RuCaSr$_{2}$Se$_{6}$ (I4/m)
functional: DFT (r2SCAN)
lowest zone-center optical phonon frequency (negative if imaginary): -84.04 cm-1

Al$_{2}$Ga$_{4}$PSb$_{5}$ (P3m1)
functional: PET-OMat-S (machine-learned potential)
cell volume per atom: 28.4 A^3/atom

Z-phase CrTaN, -1.5% biaxial strain parallel to (001)
functional: DFT (r2SCAN)
near-Fermi-level density of states (DOS, window half-width ≈ 0.2 eV): 0.324 states/eV per atom
E$_{strain}$: 13.32 meV/atom
mean in-plane normal stress in the tension-positive convention: -13.20 GPa

Nb$_{5}$TaZr$_{2}$Se$_{12}$ (P1)
functional: DFT (r2SCAN)
ΔH$_{f}$: -1.03 eV per atom

NbHf$_{2}$YO$_{8}$ (I$\bar{4}$)
functional: DFT (r2SCAN)
directionally averaged hole effective mass (harmonic mean): 1.919 m0

CdNiRhSc (F$\bar{4}$3m)
functional: DFT (r2SCAN)
cell volume per atom: 15.7 A^3/atom

Cs$_{2}$TeO$_{4}$ (I4/mmm)
functional: DFT (LDA)
remark: doubtful: it relaxed to a cell whose proportions differ from the given one's by over 8%
ΔH$_{f}$: -1.69 eV per atom

ordered Zr$_{0.5}$Ti$_{0.5}$F$_{3}$ (Fm$\bar{3}$m)
functional: PBEsol+SOC
remark: not the ground state
near-Fermi-level density of states (DOS, window half-width ≈ 0.4 eV): 0.442 states/eV per atom
largest single-site spin moment (m$_{max}$): 1.421 μB
largest single-atom μ$_{orb}$ (magnitude): 0.057 μB

BaNbP2O8 (C2/m), +1.5% uniaxial strain along [100]
functional: DFT (r2SCAN)
distance from P to its farthest first-shell neighbor: 1.550 Å
avg. transverse strain ε$_{T}$: -0.243 %

PtMoHf$_{2}$ (P4/mmm)
functional: PET-MAD-S 1.6 (machine-learned potential)
remark: without LO-TO splitting
highest phonon wavenumber at q = 0 (without LO–TO splitting): 201 cm-1

PbSn$_{3}$SSe$_{2}$Te (Pmm2)
functional: hybrid DFT (HSE06)
ΔH$_{f}$: -0.38 eV per atom

L1₂-ordered AgPd$_{3}$, -1.5% biaxial strain parallel to (001)
functional: hybrid DFT (HSE06)
calculated bandgap energy: 0.00 eV